Relaxed structures from a DFT study of Al(acac)(CH3)2 adsorbed on Al-terminated Ni2Al3(10-11)

They can include metastable forms and reference structures, such as a clean host or a free molecule. Learned potentials proposed many of the starting structures, and made any amorphous part.

A slab (Al97C7H13Ni48O2), relaxed in rev-vdW-DF2 with the first 80 atoms held:
167
Lattice="14.4624 0 0 -5.5086 13.3723 0 0 0 27.5" pbc="T T F"
Al 3.022 0.398 6
Al 11.372 2.069 6
Al 5.26 3.741 6
Al -0.852 5.412 6
Al 7.498 7.084 6
Al 1.386 8.755 6
Al 9.737 10.427 6
Al 3.625 12.099 6
Al 5.679 1.039 6.108
Al 8.526 1.554 6.054
Al -0.432 2.711 6.108
Al 2.414 3.226 6.054
Al 7.918 4.382 6.108
Al 10.764 4.897 6.054
Al 1.806 6.054 6.108
Al 4.652 6.569 6.054
Al 10.156 7.725 6.108
Al -1.46 8.24 6.054
Al 4.044 9.397 6.108
Al 6.891 9.912 6.054
Al -2.068 11.068 6.108
Al 0.779 11.583 6.054
Al 6.283 12.74 6.108
Al -5.333 13.255 6.054
Ni 1.365 1.507 7.418
Ni 9.716 3.178 7.418
Ni 3.604 4.85 7.418
Ni -2.508 6.521 7.418
Ni 5.842 8.193 7.418
Ni -0.27 9.864 7.418
Ni 8.081 11.536 7.418
Ni 1.969 13.207 7.418
Ni 10.133 0.478 7.528
Ni 4.022 2.149 7.528
Ni 12.372 3.821 7.528
Ni 6.26 5.492 7.528
Ni 0.148 7.164 7.528
Ni 8.498 8.835 7.528
Ni 2.386 10.507 7.528
Ni -3.725 12.178 7.528
Al 5.819 0.945 8.839
Al -0.292 2.617 8.839
Al 8.058 4.288 8.839
Al 1.946 5.96 8.839
Al 10.296 7.631 8.839
Al 4.184 9.303 8.839
Al -1.928 10.974 8.839
Al 6.423 12.646 8.839
Al 2.973 0.43 8.892
Al 8.477 1.587 8.946
Al 11.324 2.102 8.892
Al 2.365 3.258 8.946
Al 5.212 3.773 8.892
Al 10.716 4.929 8.946
Al -0.9 5.445 8.892
Al 4.604 6.601 8.946
Al 7.45 7.116 8.892
Al -1.508 8.273 8.946
Al 1.338 8.788 8.892
Al 6.843 9.944 8.946
Al 9.689 10.459 8.892
Al 0.73 11.616 8.946
Al 3.577 12.131 8.892
Al -5.381 13.287 8.946
Ni 10.275 0.383 10.257
Ni 4.163 2.054 10.257
Ni 12.514 3.726 10.257
Ni 6.402 5.397 10.257
Ni 0.29 7.069 10.257
Ni 8.64 8.74 10.257
Ni 2.529 10.412 10.257
Ni -3.583 12.083 10.257
Ni 12.932 1.025 10.366
Ni 6.82 2.696 10.366
Ni 0.708 4.368 10.366
Ni 9.058 6.04 10.366
Ni 2.946 7.711 10.366
Ni -3.166 9.383 10.366
Ni 5.185 11.054 10.366
Ni -0.927 12.726 10.366
Al 8.595 1.506 11.631
Al 2.483 3.166 11.638
Al -1.379 8.192 11.634
Al 6.964 9.874 11.647
Al 0.855 11.516 11.64
Al 2.939 0.464 11.747
Al 5.797 0.961 11.698
Al 11.266 2.137 11.737
Al 8.019 4.314 11.726
Al 10.849 4.846 11.657
Al 1.92 5.966 11.723
Al 4.738 6.515 11.653
Al 10.282 7.647 11.701
Al 4.154 9.337 11.743
Al -1.976 11.002 11.743
Al -5.243 13.191 11.696
Al -0.335 2.644 11.752
Al 5.169 3.793 11.779
Al -0.932 5.483 11.776
Al 7.419 7.148 11.779
Al 1.308 8.802 11.78
Al 9.634 10.482 11.752
Al 3.527 12.155 11.758
Al 6.385 12.667 11.75
Ni 13.073 0.92 13.187
Ni 1.294 1.523 13.243
Ni 6.997 2.572 13.216
Ni 0.894 4.221 13.249
Ni 9.225 5.935 13.192
Ni 3.121 7.593 13.202
Ni -2.966 9.262 13.206
Ni -0.748 12.599 13.176
Ni 9.627 3.242 13.254
Ni 3.518 4.904 13.288
Ni -2.607 6.585 13.268
Ni 5.771 8.251 13.282
Ni -0.332 9.899 13.273
Ni 5.39 10.942 13.278
Ni 8.013 11.635 13.328
Ni 1.859 13.265 13.25
Al 2.968 0.267 14.425
Al 5.538 1.105 14.435
Al 8.846 1.335 14.364
Al 11.405 2.118 14.44
Al 2.75 2.964 14.376
Al 4.886 6.414 14.448
Al 10.026 7.844 14.431
Al -1.14 8.001 14.402
Al 7.271 9.697 14.384
Al 9.852 10.57 14.415
Al 1.02 11.425 14.437
Al 3.613 12.072 14.44
Al 5.307 3.767 14.491
Al 7.898 4.4 14.505
Al 10.972 4.755 14.462
Al -0.897 5.302 14.47
Al 1.689 6.109 14.469
Al 7.494 7.032 14.495
Al 1.44 8.769 14.496
Al 4.016 9.422 14.518
Al -2.023 11.052 14.544
Al -0.371 2.642 14.6
Al 6.24 12.785 14.614
Al -5.222 13.231 14.667
O -0.045 0.345 16.456
O 6.349 13.1 16.517
C -0.406 1.786 16.552
C 11.59 1.099 16.799
C 12.648 1.978 16.901
H 9.467 0.792 17.023
H 7.411 10.148 16.957
H 1.604 2.391 17.079
H 9.158 10.386 17.142
H 12.401 2.973 17.287
C 10.296 1.319 17.523
C 0.58 2.482 17.477
C 8.178 10.705 17.53
H 10.053 2.389 17.589
H 0.341 3.554 17.559
Al 7.858 12.648 17.574
H 10.375 0.912 18.547
H 0.572 2.041 18.488
H 8.112 10.327 18.567
C 13.22 0 19.4
H 12.995 1.071 19.503
H 8.654 13.187 19.943
H 6.932 12.82 19.954

A slab (Al97C7H13Ni48O2), relaxed in rev-vdW-DF2 with the first 80 atoms held:
167
Lattice="14.4624 0 0 -5.5086 13.3723 0 0 0 27.5" pbc="T T F"
Al 3.022 0.398 6
Al 11.372 2.069 6
Al 5.26 3.741 6
Al -0.852 5.412 6
Al 7.498 7.084 6
Al 1.386 8.755 6
Al 9.737 10.427 6
Al 3.625 12.099 6
Al 5.679 1.039 6.108
Al 8.526 1.554 6.054
Al -0.432 2.711 6.108
Al 2.414 3.226 6.054
Al 7.918 4.382 6.108
Al 10.764 4.897 6.054
Al 1.806 6.054 6.108
Al 4.652 6.569 6.054
Al 10.156 7.725 6.108
Al -1.46 8.24 6.054
Al 4.044 9.397 6.108
Al 6.891 9.912 6.054
Al -2.068 11.068 6.108
Al 0.779 11.583 6.054
Al 6.283 12.74 6.108
Al -5.333 13.255 6.054
Ni 1.365 1.507 7.418
Ni 9.716 3.178 7.418
Ni 3.604 4.85 7.418
Ni -2.508 6.521 7.418
Ni 5.842 8.193 7.418
Ni -0.27 9.864 7.418
Ni 8.081 11.536 7.418
Ni 1.969 13.207 7.418
Ni 10.133 0.478 7.528
Ni 4.022 2.149 7.528
Ni 12.372 3.821 7.528
Ni 6.26 5.492 7.528
Ni 0.148 7.164 7.528
Ni 8.498 8.835 7.528
Ni 2.386 10.507 7.528
Ni -3.725 12.178 7.528
Al 5.819 0.945 8.839
Al -0.292 2.617 8.839
Al 8.058 4.288 8.839
Al 1.946 5.96 8.839
Al 10.296 7.631 8.839
Al 4.184 9.303 8.839
Al -1.928 10.974 8.839
Al 6.423 12.646 8.839
Al 2.973 0.43 8.892
Al 8.477 1.587 8.946
Al 11.324 2.102 8.892
Al 2.365 3.258 8.946
Al 5.212 3.773 8.892
Al 10.716 4.929 8.946
Al -0.9 5.445 8.892
Al 4.604 6.601 8.946
Al 7.45 7.116 8.892
Al -1.508 8.273 8.946
Al 1.338 8.788 8.892
Al 6.843 9.944 8.946
Al 9.689 10.459 8.892
Al 0.73 11.616 8.946
Al 3.577 12.131 8.892
Al -5.381 13.287 8.946
Ni 10.275 0.383 10.257
Ni 4.163 2.054 10.257
Ni 12.514 3.726 10.257
Ni 6.402 5.397 10.257
Ni 0.29 7.069 10.257
Ni 8.64 8.74 10.257
Ni 2.529 10.412 10.257
Ni -3.583 12.083 10.257
Ni 12.932 1.025 10.366
Ni 6.82 2.696 10.366
Ni 0.708 4.368 10.366
Ni 9.058 6.04 10.366
Ni 2.946 7.711 10.366
Ni -3.166 9.383 10.366
Ni 5.185 11.054 10.366
Ni -0.927 12.726 10.366
Al 10.827 4.844 11.647
Al 4.723 6.523 11.631
Al 6.983 9.867 11.64
Al 0.86 11.542 11.638
Al -5.258 13.198 11.634
Al 8.619 1.495 11.696
Al -0.312 2.625 11.701
Al 2.493 3.167 11.657
Al 5.157 3.813 11.737
Al 1.908 5.986 11.726
Al 10.254 7.646 11.743
Al -1.377 8.181 11.653
Al 4.161 9.318 11.698
Al -1.943 10.996 11.723
Al 3.533 12.15 11.747
Al 6.379 12.68 11.743
Al 2.925 0.445 11.776
Al 5.778 0.975 11.753
Al 11.281 2.144 11.752
Al 8.024 4.316 11.751
Al -0.942 5.462 11.779
Al 7.409 7.153 11.758
Al 1.303 8.82 11.778
Al 9.664 10.481 11.78
Ni 13.119 0.886 13.207
Ni 6.971 2.606 13.187
Ni 0.868 4.253 13.193
Ni 3.128 7.594 13.216
Ni -2.99 9.267 13.202
Ni 5.37 10.937 13.175
Ni -0.72 12.61 13.249
Ni 1.926 13.267 13.242
Ni 1.269 1.574 13.268
Ni 9.599 3.202 13.327
Ni 3.512 4.908 13.254
Ni 9.24 5.892 13.277
Ni -2.588 6.565 13.282
Ni 5.747 8.272 13.25
Ni -0.352 9.923 13.288
Ni 8.025 11.58 13.273
Al 11.284 1.909 14.415
Al -0.591 2.785 14.431
Al 5.23 3.695 14.44
Al 11.107 4.628 14.384
Al 4.976 6.358 14.366
Al 7.518 7.104 14.44
Al -1.227 8.082 14.448
Al 3.93 9.501 14.435
Al 7.129 9.749 14.437
Al 1.148 11.373 14.377
Al 3.725 12.197 14.425
Al -4.989 13.049 14.402
Al 3.106 0.481 14.47
Al 2.627 3.088 14.462
Al -0.806 5.436 14.495
Al 1.781 6.066 14.504
Al 10.122 7.741 14.518
Al 1.38 8.702 14.491
Al 9.744 10.372 14.496
Al -2.164 11.156 14.469
Al 6.314 12.705 14.544
Al 5.767 1.009 14.6
Al 7.863 4.404 14.615
Al 8.59 1.459 14.666
O 8.015 1.578 16.456
O 7.619 4.181 16.518
C 6.545 1.368 16.552
C 6.249 3.91 16.804
C 5.834 2.599 16.903
H 10.767 4.301 16.965
H 5.726 5.991 17.028
H 11.191 2.589 17.141
H 1.24 12.651 17.078
H 4.821 2.451 17.289
C 6.276 0.191 17.478
C 10.531 3.381 17.533
C 5.556 5.025 17.528
H 5.194 0.005 17.561
Al 8.609 2.955 17.575
H 4.474 4.843 17.6
H 6.683 0.365 18.488
H 10.857 3.575 18.571
H 5.967 5.107 18.55
C 7.885 2.821 19.401
H 6.809 2.622 19.507
H 8.416 2.021 19.945
H 8.101 3.753 19.952

A slab (Al97C7H13Ni48O2), relaxed in rev-vdW-DF2 with the first 80 atoms held:
167
Lattice="14.4624 0 0 -5.5086 13.3723 0 0 0 27.5" pbc="T T F"
Al 3.022 0.398 6
Al 11.372 2.069 6
Al 5.26 3.741 6
Al -0.852 5.412 6
Al 7.498 7.084 6
Al 1.386 8.755 6
Al 9.737 10.427 6
Al 3.625 12.099 6
Al 5.679 1.039 6.108
Al 8.526 1.554 6.054
Al -0.432 2.711 6.108
Al 2.414 3.226 6.054
Al 7.918 4.382 6.108
Al 10.764 4.897 6.054
Al 1.806 6.054 6.108
Al 4.652 6.569 6.054
Al 10.156 7.725 6.108
Al -1.46 8.24 6.054
Al 4.044 9.397 6.108
Al 6.891 9.912 6.054
Al -2.068 11.068 6.108
Al 0.779 11.583 6.054
Al 6.283 12.74 6.108
Al -5.333 13.255 6.054
Ni 1.365 1.507 7.418
Ni 9.716 3.178 7.418
Ni 3.604 4.85 7.418
Ni -2.508 6.521 7.418
Ni 5.842 8.193 7.418
Ni -0.27 9.864 7.418
Ni 8.081 11.536 7.418
Ni 1.969 13.207 7.418
Ni 10.133 0.478 7.528
Ni 4.022 2.149 7.528
Ni 12.372 3.821 7.528
Ni 6.26 5.492 7.528
Ni 0.148 7.164 7.528
Ni 8.498 8.835 7.528
Ni 2.386 10.507 7.528
Ni -3.725 12.178 7.528
Al 5.819 0.945 8.839
Al -0.292 2.617 8.839
Al 8.058 4.288 8.839
Al 1.946 5.96 8.839
Al 10.296 7.631 8.839
Al 4.184 9.303 8.839
Al -1.928 10.974 8.839
Al 6.423 12.646 8.839
Al 2.973 0.43 8.892
Al 8.477 1.587 8.946
Al 11.324 2.102 8.892
Al 2.365 3.258 8.946
Al 5.212 3.773 8.892
Al 10.716 4.929 8.946
Al -0.9 5.445 8.892
Al 4.604 6.601 8.946
Al 7.45 7.116 8.892
Al -1.508 8.273 8.946
Al 1.338 8.788 8.892
Al 6.843 9.944 8.946
Al 9.689 10.459 8.892
Al 0.73 11.616 8.946
Al 3.577 12.131 8.892
Al -5.381 13.287 8.946
Ni 10.275 0.383 10.257
Ni 4.163 2.054 10.257
Ni 12.514 3.726 10.257
Ni 6.402 5.397 10.257
Ni 0.29 7.069 10.257
Ni 8.64 8.74 10.257
Ni 2.529 10.412 10.257
Ni -3.583 12.083 10.257
Ni 12.932 1.025 10.366
Ni 6.82 2.696 10.366
Ni 0.708 4.368 10.366
Ni 9.058 6.04 10.366
Ni 2.946 7.711 10.366
Ni -3.166 9.383 10.366
Ni 5.185 11.054 10.366
Ni -0.927 12.726 10.366
Al 8.601 1.498 11.634
Al 4.715 6.516 11.647
Al -1.389 8.195 11.631
Al 0.871 11.538 11.64
Al -5.252 13.214 11.638
Al 2.929 0.449 11.747
Al 5.776 0.98 11.743
Al 2.507 3.167 11.696
Al 8.038 4.296 11.701
Al 10.844 4.838 11.657
Al -0.955 5.484 11.737
Al 10.258 7.658 11.726
Al 4.142 9.318 11.743
Al 6.973 9.853 11.653
Al -1.951 10.989 11.698
Al 6.407 12.668 11.723
Al 11.276 2.116 11.776
Al -0.334 2.646 11.752
Al 5.17 3.815 11.752
Al 1.912 5.987 11.751
Al 7.409 7.133 11.779
Al 1.296 8.824 11.758
Al 9.654 10.491 11.779
Al 3.552 12.153 11.78
Ni 13.139 0.909 13.249
Ni 1.323 1.567 13.242
Ni 7.007 2.558 13.207
Ni 0.859 4.278 13.187
Ni 9.218 5.925 13.192
Ni -2.984 9.266 13.216
Ni 5.361 10.938 13.201
Ni -0.742 12.609 13.175
Ni 9.62 3.246 13.268
Ni 3.487 4.874 13.327
Ni -2.6 6.579 13.253
Ni 3.128 7.564 13.277
Ni 5.762 8.236 13.282
Ni -0.365 9.944 13.25
Ni 7.998 11.595 13.288
Ni 1.913 13.252 13.273
Al 3.121 0.497 14.425
Al 8.87 1.348 14.402
Al 5.172 3.58 14.415
Al 7.759 4.457 14.431
Al -0.883 5.365 14.44
Al 4.995 6.3 14.384
Al -1.134 8.028 14.365
Al 1.407 8.777 14.44
Al 7.123 9.754 14.448
Al -2.183 11.174 14.435
Al 1.016 11.421 14.437
Al -4.963 13.044 14.376
Al 5.711 1.005 14.544
Al 11.457 2.153 14.47
Al 10.976 4.76 14.462
Al 7.545 7.108 14.495
Al 10.132 7.737 14.505
Al 4.011 9.412 14.518
Al 9.73 10.373 14.491
Al 3.631 12.043 14.496
Al 6.186 12.828 14.469
Al -0.345 2.68 14.6
Al 1.749 6.077 14.613
Al 2.478 3.131 14.667
O 1.903 3.252 16.456
O 1.501 5.855 16.516
C 0.434 3.039 16.552
C 0.13 5.581 16.799
C -0.28 4.268 16.902
H 4.64 5.991 16.959
H -0.396 7.661 17.025
H 0.641 0.95 17.077
H 5.079 4.283 17.142
H -1.293 4.118 17.287
C 0.167 1.862 17.477
C 4.413 5.071 17.531
C -0.566 6.694 17.524
H 13.547 1.674 17.56
Al 2.493 4.632 17.573
H -1.648 6.51 17.593
H 0.572 2.036 18.488
H -0.157 6.775 18.547
H 4.737 5.272 18.567
C 1.769 4.496 19.399
H 0.692 4.297 19.505
H 2.3 3.696 19.944
H 1.984 5.428 19.951

A slab (Al97C7H13Ni48O2), relaxed in rev-vdW-DF2 with the first 80 atoms held:
167
Lattice="14.4624 0 0 -5.5086 13.3723 0 0 0 27.5" pbc="T T F"
Al 3.022 0.398 6
Al 11.372 2.069 6
Al 5.26 3.741 6
Al -0.852 5.412 6
Al 7.498 7.084 6
Al 1.386 8.755 6
Al 9.737 10.427 6
Al 3.625 12.099 6
Al 5.679 1.039 6.108
Al 8.526 1.554 6.054
Al -0.432 2.711 6.108
Al 2.414 3.226 6.054
Al 7.918 4.382 6.108
Al 10.764 4.897 6.054
Al 1.806 6.054 6.108
Al 4.652 6.569 6.054
Al 10.156 7.725 6.108
Al -1.46 8.24 6.054
Al 4.044 9.397 6.108
Al 6.891 9.912 6.054
Al -2.068 11.068 6.108
Al 0.779 11.583 6.054
Al 6.283 12.74 6.108
Al -5.333 13.255 6.054
Ni 1.365 1.507 7.418
Ni 9.716 3.178 7.418
Ni 3.604 4.85 7.418
Ni -2.508 6.521 7.418
Ni 5.842 8.193 7.418
Ni -0.27 9.864 7.418
Ni 8.081 11.536 7.418
Ni 1.969 13.207 7.418
Ni 10.133 0.478 7.528
Ni 4.022 2.149 7.528
Ni 12.372 3.821 7.528
Ni 6.26 5.492 7.528
Ni 0.148 7.164 7.528
Ni 8.498 8.835 7.528
Ni 2.386 10.507 7.528
Ni -3.725 12.178 7.528
Al 5.819 0.945 8.839
Al -0.292 2.617 8.839
Al 8.058 4.288 8.839
Al 1.946 5.96 8.839
Al 10.296 7.631 8.839
Al 4.184 9.303 8.839
Al -1.928 10.974 8.839
Al 6.423 12.646 8.839
Al 2.973 0.43 8.892
Al 8.477 1.587 8.946
Al 11.324 2.102 8.892
Al 2.365 3.258 8.946
Al 5.212 3.773 8.892
Al 10.716 4.929 8.946
Al -0.9 5.445 8.892
Al 4.604 6.601 8.946
Al 7.45 7.116 8.892
Al -1.508 8.273 8.946
Al 1.338 8.788 8.892
Al 6.843 9.944 8.946
Al 9.689 10.459 8.892
Al 0.73 11.616 8.946
Al 3.577 12.131 8.892
Al -5.381 13.287 8.946
Ni 10.275 0.383 10.257
Ni 4.163 2.054 10.257
Ni 12.514 3.726 10.257
Ni 6.402 5.397 10.257
Ni 0.29 7.069 10.257
Ni 8.64 8.74 10.257
Ni 2.529 10.412 10.257
Ni -3.583 12.083 10.257
Ni 12.932 1.025 10.366
Ni 6.82 2.696 10.366
Ni 0.708 4.368 10.366
Ni 9.058 6.04 10.366
Ni 2.946 7.711 10.366
Ni -3.166 9.383 10.366
Ni 5.185 11.054 10.366
Ni -0.927 12.726 10.366
Al 10.852 4.859 11.633
Al 4.729 6.519 11.637
Al -1.383 8.181 11.642
Al 0.861 11.541 11.642
Al -5.26 13.194 11.645
Al 5.785 0.966 11.735
Al 8.602 1.497 11.651
Al -0.324 2.628 11.727
Al 2.497 3.167 11.652
Al 8.033 4.31 11.698
Al 1.918 5.986 11.732
Al 7.401 7.141 11.742
Al 10.254 7.662 11.739
Al 4.141 9.324 11.739
Al 6.975 9.854 11.671
Al -1.947 10.988 11.707
Al 6.381 12.674 11.746
Al 2.934 0.449 11.777
Al 11.282 2.146 11.751
Al 5.176 3.801 11.776
Al -0.928 5.465 11.782
Al 1.286 8.809 11.755
Al 9.657 10.489 11.767
Al 3.536 12.162 11.79
Ni 13.115 0.889 13.238
Ni 6.988 2.595 13.193
Ni 9.619 3.268 13.235
Ni 0.88 4.248 13.203
Ni 9.25 5.926 13.194
Ni 3.153 7.585 13.243
Ni -2.988 9.257 13.197
Ni 5.316 10.952 13.186
Ni -0.747 12.599 13.219
Ni 1.281 1.555 13.285
Ni 3.523 4.897 13.277
Ni -2.567 6.569 13.277
Ni 5.768 8.251 13.255
Ni -0.359 9.927 13.267
Ni 8 11.56 13.263
Ni 1.901 13.27 13.298
Al 8.767 1.432 14.43
Al 11.336 2.008 14.427
Al 2.648 3.062 14.446
Al 7.812 4.475 14.444
Al 11.057 4.689 14.409
Al 5 6.351 14.386
Al 7.58 7.169 14.413
Al -1.176 8.071 14.429
Al 1.428 8.757 14.432
Al 1.103 11.378 14.394
Al -5.026 13.019 14.408
Al 3.063 0.411 14.487
Al 5.663 1.053 14.512
Al -0.527 2.752 14.486
Al 5.253 3.686 14.492
Al -0.815 5.405 14.5
Al 1.758 6.096 14.498
Al 10.175 7.715 14.534
Al 7.001 9.819 14.542
Al 9.685 10.319 14.468
Al -2.183 11.121 14.455
Al 4.062 9.389 14.6
Al 3.674 12.147 14.588
Al 6.326 12.702 14.569
O 4.44 9.495 16.492
O 4.198 12.127 16.45
C 5.675 12.251 16.536
C 5.813 9.69 16.784
C 6.321 10.972 16.85
H 6.248 7.584 16.963
H 1.054 11.566 16.953
H 11.085 0.932 17.205
H 1.082 9.814 17.25
H 7.343 11.051 17.235
C 6.431 8.529 17.499
C 6.02 13.351 17.532
H 12.621 0.119 17.591
H 7.515 8.659 17.624
C 1.528 10.772 17.562
Al 3.503 10.803 17.553
H 5.965 8.44 18.496
H 5.643 13.121 18.542
H 1.195 10.955 18.601
C 4.252 10.764 19.375
H 5.347 10.781 19.48
H 3.889 9.865 19.904
H 3.861 11.624 19.945
